DFT results

(11$\bar{2}$0) B$_8$O surface (space group R3m, rhombohedral) | r2SCAN meta-GGA | γ$_{surf}$: 2.7 J/m^2
(10$\bar{1}$1) Cu$_6$Mg$_3$As$_4$S$_{12}$ surface (space group R3, rhombohedral) | r2SCAN meta-GGA (remark: may be polar) | γ$_{surf}$: 0.5 J/m^2
Al3VO6 (space group P-1), (-111) surface | r²SCAN+U | γ$_{surf}$: 1.7 J/m^2
K2InNbO5 (space group Ima2), (201) surface | r2SCAN meta-GGA (remark: perhaps lowered by a distortion) | γ$_{surf}$: 0.6 J/m^2
Al2GeSe (space group Pna21), (110) surface | r2SCAN meta-GGA | γ$_{surf}$: 0.6 J/m^2
(100) NaLi$_3$TiTeSe$_3$ surface (space group P2$_1$, monoclinic) | r²SCAN+rVV10 | γ$_{surf}$: 0.3 J/m^2
(132) EuZrSi$_2$O$_7$ surface (space group C2, monoclinic) | r2SCAN meta-GGA (remark: may be polar) | γ$_{surf}$: 1.3 J/m^2
(100) K$_3$BiPa$_2$O$_9$ surface (space group Cmmm, orthorhombic) | r2SCAN meta-GGA | γ$_{surf}$: 1.1 J/m^2
(021) PrRuGe$_2$ surface (space group Cmcm, orthorhombic) | r2SCAN meta-GGA | γ$_{surf}$: 1.2 J/m^2
(011) NaBi$_3$O$_8$ surface (space group Cmmm, orthorhombic) | r²SCAN+rVV10 | γ$_{surf}$: 0.8 J/m^2
Pb4Bi5Te5 (space group Imm2), (141) surface | r²SCAN+rVV10 | γ$_{surf}$: 0.4 J/m^2
(11$\bar{1}$) Ca$_5$Si$_2$N$_6$ surface (space group C2/m, monoclinic) | r2SCAN meta-GGA | γ$_{surf}$: 0.9 J/m^2